First-principles data

According to r2SCAN with half a core hole, an O atom (neighbours Zn at 1.89 Å (which has 4 O), Ga at 1.90 Å (5 O), Zn at 1.94 Å (4 O); 3.5 Å from the defect) at an O vacancy (charge 0; the missing O was bonded to 1 Ga and 3 Zn; nearest metals Zn at 1.6 Å, Ga at 1.6 Å, Zn at 2.4 Å, Zn at 2.4 Å and Ga at 3.2 Å) in a-Ga-Zn-O (cation ratio Ga:Zn = 1:5) (1 eV broadening applied, energy calibrant: measured ZnO peak) (remark: not checked against measurements; a learned potential made the glass) has an O K-edge absorption intensity at the top of peak 1 of 4 (as a cross section) of 0.88 Mb, an oxygen K-edge photoabsorption cross section at peak 2 of 4 of 0.92 Mb, a σ_peak (O K-edge XAS, peak 3 of 4) of 0.60 Mb and a σ_abs at the 4th of 4 O K-edge maxima of 0.48 Mb.

According to r2SCAN with a full core hole, an O atom (neighbours Zn at 1.84 Å (which has 3 O), Zn at 1.96 Å (4 O), Zn at 1.96 Å (4 O), Zn at 2.21 Å (5 O)) in amorphous In-Zn oxide (In:Zn = 1:5) (defect-free, quenched sample 6, 1 eV broadening, energy scale calibrated to ZnO's measured peak) (remark: not checked against measurements; a learned potential made the glass) has an O K-edge absorption intensity at the top of peak 1 of 2 (as a cross section) of 0.95 Mb and an oxygen K-edge photoabsorption cross section at peak 2 of 2 of 0.62 Mb.

At the r2SCAN with a full core hole level, an O atom (neighbours Ga at 1.86 Å (which has 4 O), Ga at 1.86 Å (5 O), Zn at 2.21 Å (4 O), Zn at 2.27 Å (5 O); 2.61 Å from the defect) at an O vacancy (charge +2; the missing O was bonded to 2 Ga and 1 Zn; nearest metals Zn at 1.5 Å, Ga at 2.1 Å, Ga at 2.9 Å, Zn at 3.1 Å and Ga at 3.3 Å) in a-Ga-Zn-O (cation ratio Ga:Zn = 1:1) (1 eV broadening applied, energy calibrant: measured ZnO peak) (remark: not checked against measurements; a learned potential made the glass; includes a lasting rearrangement of the glass) shows an O K-edge absorption intensity at the top of peak 1 of 3 (as a cross section) of 1.24 Mb, an oxygen K-edge photoabsorption cross section at peak 2 of 3 of 0.78 Mb and a σ_peak (O K-edge XAS, peak 3 of 3) of 0.39 Mb.

At the r2SCAN with half a core hole level, an O atom (neighbours Ga at 1.83 Å (which has 4 O), Ga at 1.89 Å (4 O), Ga at 2.14 Å (5 O); 1.45 Å from the defect) at an O vacancy (charge +2; the missing O was bonded to 1 In and 2 Ga; nearest metals Ga at 1.7 Å, Ga at 2.3 Å, In at 2.5 Å, Ga at 3.0 Å and Ga at 3.2 Å) in a-In-Ga-O (cation ratio In:Ga = 1:5) (1 eV broadening applied, energy calibrant: measured ZnO peak) (remark: not checked against measurements; a learned potential made the glass) shows an O K-edge absorption intensity at the top of peak 1 of 3 (as a cross section) of 1.44 Mb, an oxygen K-edge photoabsorption cross section at peak 2 of 3 of 0.75 Mb and a σ_peak (O K-edge XAS, peak 3 of 3) of 0.60 Mb.

According to r2SCAN with a full core hole, an O atom (neighbours Zn at 1.99 Å (which has 4 O), In at 2.10 Å (6 O), In at 2.23 Å (6 O), In at 2.28 Å (5 O)) in amorphous In-Zn oxide (In:Zn = 1:1) (defect-free, quenched sample 5, 1 eV broadening, energy scale calibrated to ZnO's measured peak) (remark: not checked against measurements; a learned potential made the glass) has an O K-edge absorption intensity at the top of peak 1 of 2 (as a cross section) of 1.17 Mb and an oxygen K-edge photoabsorption cross section at peak 2 of 2 of 0.80 Mb.

According to LAK with a full core hole on r2SCAN geometries, an O atom (neighbours Zn at 2.01 Å (which has 4 O), In at 2.09 Å (4 O), In at 2.24 Å (5 O), In at 2.28 Å (6 O); 2.61 Å from the defect) at an O vacancy (charge 0; the missing O was bonded to 3 In and 1 Zn; nearest metals Zn at 1.6 Å, In at 2.1 Å, In at 2.3 Å, In at 2.8 Å and In at 2.9 Å) in a-InGaZnO (In:Ga:Zn = 5:1:6) (1 eV broadening applied, energy calibrant: measured ZnO peak) (remark: not checked against measurements; a learned potential made the glass) has an O K-edge absorption intensity at the top of peak 1 of 3 (as a cross section) of 1.11 Mb, an oxygen K-edge photoabsorption cross section at peak 2 of 3 of 0.45 Mb and a σ_peak (O K-edge XAS, peak 3 of 3) of 0.44 Mb.

According to LAK with a full core hole on r2SCAN geometries, an O atom (of a hydroxyl; neighbours In at 2.10 Å (which has 6 O), In at 2.11 Å (5 O), In at 2.25 Å (6 O); H at 0.991 Å; 0.99 Å from the defect) at interstitial H (charge +1; as a hydroxyl; nearest metals In at 2.3 Å, In at 2.6 Å, In at 2.7 Å, In at 2.9 Å and In at 3.3 Å) in amorphous In-Ga-Zn oxide (In:Ga:Zn = 3:1:1) (1 eV broadening, energy scale calibrated to ZnO's measured peak) (remark: not checked against measurements; a learned potential made the glass; includes a lasting rearrangement of the glass) has an O K-edge absorption intensity at the top of peak 1 of 3 (as a cross section) of 1.05 Mb, an oxygen K-edge photoabsorption cross section at peak 2 of 3 of 0.86 Mb and a σ_peak (O K-edge XAS, peak 3 of 3) of 0.90 Mb.

At the LAK with a full core hole on r2SCAN geometries level, an O atom (neighbours Zn at 1.97 Å (which has 4 O), Zn at 1.97 Å (4 O), In at 2.17 Å (6 O), In at 2.30 Å (6 O)) in a-In-Zn-O (cation ratio In:Zn = 2:1) (melt-quench model no. 2, without defects, 1 eV smearing, energy calibration from the experimental ZnO peak position) (remark: not checked against measurements; a learned potential made the glass) shows an O K-edge absorption intensity at the top of peak 1 of 3 (as a cross section) of 1.36 Mb, an oxygen K-edge photoabsorption cross section at peak 2 of 3 of 0.65 Mb and a σ_peak (O K-edge XAS, peak 3 of 3) of 0.41 Mb.

According to LAK with a full core hole on r2SCAN geometries, an O atom (neighbours Zn at 2.06 Å (which has 4 O), In at 2.16 Å (5 O), In at 2.20 Å (6 O), In at 2.22 Å (6 O)) in a-InGaZnO (In:Ga:Zn = 2:1:1) (melt-quench model no. 7, without defects, 1 eV smearing, energy calibration from the experimental ZnO peak position) (remark: not checked against measurements; a learned potential made the glass) has an O K-edge absorption intensity at the top of peak 1 of 3 (as a cross section) of 0.87 Mb, an oxygen K-edge photoabsorption cross section at peak 2 of 3 of 0.91 Mb and a σ_peak (O K-edge XAS, peak 3 of 3) of 0.62 Mb.

At the r2SCAN with half a core hole level, an O atom (neighbours Ga at 1.85 Å (which has 5 O), Ga at 1.96 Å (5 O), In at 2.08 Å (5 O)) in a-In-Ga-O (cation ratio In:Ga = 2:1) (melt-quench model no. 5, without defects, 1 eV smearing, energy calibration from the experimental ZnO peak position) (remark: not checked against measurements; a learned potential made the glass) shows an O K-edge absorption intensity at the top of peak 1 of 4 (as a cross section) of 1.40 Mb, an oxygen K-edge photoabsorption cross section at peak 2 of 4 of 0.84 Mb, a σ_peak (O K-edge XAS, peak 3 of 4) of 0.76 Mb and a σ_abs at the 4th of 4 O K-edge maxima of 0.57 Mb.

According to r2SCAN with a full core hole, the mean spectrum of 8 random O atoms in a-InGaZnO (In:Ga:Zn = 1:1:2) (melt-quench model no. 6, without defects, 1 eV smearing, energy calibration from the experimental ZnO peak position) (remark: not checked against measurements; a learned potential made the glass) has a peak photoabsorption cross section in the single-peaked O K-edge spectrum of 0.98 Mb.

At the LAK with a full core hole on r2SCAN geometries level, an O atom (neighbours Ga at 1.81 Å (which has 4 O), Ga at 1.85 Å (4 O), Ga at 1.91 Å (4 O)) in amorphous In-Ga oxide (In:Ga = 1:2) (defect-free, quenched sample 7, 1 eV broadening, energy scale calibrated to ZnO's measured peak) (remark: not checked against measurements; a learned potential made the glass) shows an O K-edge absorption intensity at the top of peak 1 of 3 (as a cross section) of 0.76 Mb, an oxygen K-edge photoabsorption cross section at peak 2 of 3 of 1.31 Mb and a σ_peak (O K-edge XAS, peak 3 of 3) of 0.40 Mb.

At the r2SCAN with half a core hole level, an O atom (neighbours Zn at 1.97 Å (which has 4 O), Zn at 2.10 Å (5 O), In at 2.10 Å (6 O), In at 2.15 Å (5 O)) in amorphous In-Ga-Zn oxide (In:Ga:Zn = 5:1:3) (defect-free, quenched sample 6, 1 eV broadening, energy scale calibrated to ZnO's measured peak) (remark: not checked against measurements; a learned potential made the glass) shows an O K-edge absorption intensity at the top of peak 1 of 3 (as a cross section) of 0.99 Mb, an oxygen K-edge photoabsorption cross section at peak 2 of 3 of 0.84 Mb and a σ_peak (O K-edge XAS, peak 3 of 3) of 0.92 Mb.

At the r2SCAN with half a core hole level, an O atom (neighbours Ga at 1.84 Å (which has 4 O), Zn at 1.91 Å (4 O), Ga at 1.94 Å (5 O)) in amorphous Ga-Zn oxide (Ga:Zn = 1:2) (defect-free, quenched sample 4, 1 eV broadening, energy scale calibrated to ZnO's measured peak) (remark: not checked against measurements; a learned potential made the glass) shows an O K-edge absorption intensity at the top of peak 1 of 2 (as a cross section) of 0.98 Mb and an oxygen K-edge photoabsorption cross section at peak 2 of 2 of 0.92 Mb.

At the r2SCAN with a full core hole level, an O atom (neighbours Ga at 1.81 Å (which has 4 O), Ga at 1.85 Å (4 O), Zn at 1.93 Å (4 O)) in amorphous Ga-Zn oxide (Ga:Zn = 2:1) (defect-free, quenched sample 1, 1 eV broadening, energy scale calibrated to ZnO's measured peak) (remark: not checked against measurements; a learned potential made the glass) shows an O K-edge absorption intensity at the top of peak 1 of 3 (as a cross section) of 1.34 Mb, an oxygen K-edge photoabsorption cross section at peak 2 of 3 of 0.42 Mb and a σ_peak (O K-edge XAS, peak 3 of 3) of 0.45 Mb.

At the r2SCAN with half a core hole level, an O atom (neighbours In at 2.18 Å (which has 5 O), In at 2.22 Å (5 O), In at 2.26 Å (6 O), In at 2.27 Å (5 O)) in a-InGaZnO4 (cooling rate 270 K/ps) (melt-quench model no. 8, without defects, 1 eV smearing, energy calibration from the experimental ZnO peak position) (remark: not checked against measurements; a learned potential made the glass) shows an O K-edge absorption intensity at the top of peak 1 of 3 (as a cross section) of 1.06 Mb, an oxygen K-edge photoabsorption cross section at peak 2 of 3 of 1.16 Mb and a σ_peak (O K-edge XAS, peak 3 of 3) of 0.49 Mb.

At the r2SCAN with half a core hole level, an O atom (neighbours Ga at 1.80 Å (which has 4 O), In at 2.14 Å (6 O), In at 2.14 Å (6 O)) in a-InGaZnO (In:Ga:Zn = 2:3:1) (melt-quench model no. 6, without defects, 1 eV smearing, energy calibration from the experimental ZnO peak position) (remark: not checked against measurements; a learned potential made the glass) shows an O K-edge absorption intensity at the top of peak 1 of 2 (as a cross section) of 1.03 Mb and an oxygen K-edge photoabsorption cross section at peak 2 of 2 of 1.01 Mb.

At the r2SCAN with a full core hole level, an O atom (neighbours Zn at 2.01 Å (which has 4 O), In at 2.03 Å (4 O), In at 2.10 Å (5 O)) in a-InGaZnO (In:Ga:Zn = 2:1:2) (melt-quench model no. 6, without defects, 1 eV smearing, energy calibration from the experimental ZnO peak position) (remark: not checked against measurements; a learned potential made the glass) shows an O K-edge absorption intensity at the top of peak 1 of 4 (as a cross section) of 0.90 Mb, an oxygen K-edge photoabsorption cross section at peak 2 of 4 of 0.80 Mb, a σ_peak (O K-edge XAS, peak 3 of 4) of 0.43 Mb and a σ_abs at the 4th of 4 O K-edge maxima of 0.48 Mb.

According to r2SCAN with half a core hole, an O atom (neighbours Ga at 1.85 Å (which has 5 O), In at 2.11 Å (6 O), In at 2.20 Å (6 O)) in amorphous In-Ga-Zn oxide (In:Ga:Zn = 3:2:1) (defect-free, quenched sample 7, 1 eV broadening, energy scale calibrated to ZnO's measured peak) (remark: not checked against measurements; a learned potential made the glass) has an O K-edge absorption intensity at the top of peak 1 of 3 (as a cross section) of 0.84 Mb, an oxygen K-edge photoabsorption cross section at peak 2 of 3 of 0.79 Mb and a σ_peak (O K-edge XAS, peak 3 of 3) of 0.95 Mb.

At the r2SCAN with half a core hole level, an O atom (neighbours In at 2.13 Å (which has 6 O), In at 2.16 Å (6 O), In at 2.28 Å (6 O), In at 2.30 Å (6 O)) in a-InGaZnO (In:Ga:Zn = 10:1:1) (melt-quench model no. 6, without defects, 1 eV smearing, energy calibration from the experimental ZnO peak position) (remark: not checked against measurements; a learned potential made the glass) shows an O K-edge absorption intensity at the top of peak 1 of 3 (as a cross section) of 1.17 Mb, an oxygen K-edge photoabsorption cross section at peak 2 of 3 of 0.85 Mb and a σ_peak (O K-edge XAS, peak 3 of 3) of 0.99 Mb.

At the LAK with a full core hole on r2SCAN geometries level, an O atom (neighbours Ga at 1.91 Å (which has 5 O), Ga at 1.96 Å (4 O), Ga at 1.97 Å (5 O), Ga at 2.14 Å (4 O)) in am-Ga2O3 (melt-quench model no. 5, without defects, 1 eV smearing, energy calibration from the experimental ZnO peak position) (remark: not checked against measurements; a learned potential made the glass) shows an O K-edge absorption intensity at the top of peak 1 of 3 (as a cross section) of 1.53 Mb, an oxygen K-edge photoabsorption cross section at peak 2 of 3 of 0.90 Mb and a σ_peak (O K-edge XAS, peak 3 of 3) of 0.32 Mb.

According to LAK with a full core hole on r2SCAN geometries, an O atom (neighbours Zn at 1.99 Å (which has 3 O), Zn at 2.06 Å (4 O), In at 2.12 Å (5 O), In at 2.19 Å (6 O); 2.0 Å from the defect) at an O vacancy (charge 0; the missing O was bonded to 3 In and 1 Zn; nearest metals In at 1.8 Å, In at 2.0 Å, Zn at 2.5 Å, In at 2.7 Å and In at 3.5 Å) in a-In-Zn-O (cation ratio In:Zn = 1:3) (1 eV broadening applied, energy calibrant: measured ZnO peak) (remark: not checked against measurements; a learned potential made the glass; it may ionize in a larger cell) has an O K-edge absorption intensity at the top of peak 1 of 3 (as a cross section) of 1.23 Mb, an oxygen K-edge photoabsorption cross section at peak 2 of 3 of 0.62 Mb and a σ_peak (O K-edge XAS, peak 3 of 3) of 0.50 Mb.

At the r2SCAN with a full core hole level, an O atom (neighbours In at 2.07 Å (which has 4 O), Ga at 2.11 Å (6 O), In at 2.17 Å (6 O), In at 2.21 Å (5 O)) in a-In-Ga-O (cation ratio In:Ga = 3:1) (melt-quench model no. 7, without defects, 1 eV smearing, energy calibration from the experimental ZnO peak position) (remark: not checked against measurements; a learned potential made the glass) shows an O K-edge absorption intensity at the top of peak 1 of 4 (as a cross section) of 0.93 Mb, an oxygen K-edge photoabsorption cross section at peak 2 of 4 of 0.89 Mb, a σ_peak (O K-edge XAS, peak 3 of 4) of 0.74 Mb and a σ_abs at the 4th of 4 O K-edge maxima of 0.37 Mb.

At the r2SCAN with a full core hole level, an O atom (neighbours Zn at 2.03 Å (which has 5 O), In at 2.09 Å (3 O), In at 2.11 Å (5 O), Zn at 2.14 Å (4 O); 2.93 Å from the defect) at an O vacancy (charge 0; the missing O was bonded to 3 In and 1 Zn; nearest metals In at 1.2 Å, Zn at 2.1 Å, In at 2.3 Å, In at 3.1 Å and In at 3.2 Å) in a-In-Zn-O (cation ratio In:Zn = 1:2) (1 eV broadening applied, energy calibrant: measured ZnO peak) (remark: not checked against measurements; a learned potential made the glass; the structure isn't a minimum in HSE06) shows an O K-edge absorption intensity at the top of peak 1 of 2 (as a cross section) of 1.10 Mb and an oxygen K-edge photoabsorption cross section at peak 2 of 2 of 0.44 Mb.